Calculated properties

With rev-vdW-DF2, we obtain for a neutral Sn vacancy in a sheet of PdSnSe4 (36-atom cell, from the pure elements) (remark: doubtful: it includes the strain energy of another functional's geometry) an energy of formation of 3.50 eV.
Calculations on the point defect Sc_Co^× in Sc2Co3Pt (P63/mmc) (vs. pure elements, 36 atoms/cell) with hybrid DFT (HSE06) (remark: doubtful: it includes the strain energy of another functional's geometry) yield an energy of formation of 1.78 eV.
Calculations on a neutral Pt vacancy in Ir3Pt (P4/mmm) (48-atom cell, Ir-rich) with PET-MAD-S 1.6 (machine-learned potential) yield an energy of formation of 1.53 eV.
With DFT-PBEsol, we obtain for the point defect Sr_Pt^× in SrCa3Pt (Pm-3m) (vs. pure elements, 40 atoms/cell) an energy of formation of 4.51 eV.
With r²SCAN+D4, we obtain for a neutral Ca interstitial in CaPS3 (R-3) (40-atom cell, from the pure elements) (remark: doubtful: it includes the strain energy of another functional's geometry) an energy of formation of -0.84 eV.
Calculations on the point defect Cu_La^× in SrLaCuTe3 (P-1) (vs. pure elements, 36 atoms/cell) with DFT (r2SCAN) yield an energy of formation of 5.93 eV.
Calculations on the point defect v_Ba^× in BaPt2Zn2 (I4/mmm) (vs. pure elements, 25 atoms/cell) with r²SCAN+SOC (remark: doubtful: it includes the strain energy of another functional's geometry) yield an energy of formation of 3.97 eV.
With r²SCAN+D3(BJ), we obtain for a neutral Hf vacancy (site 2 of 2) in Hf3ZrRu4 (Pmmm) (32-atom cell, from the pure elements) an energy of formation of 4.35 eV.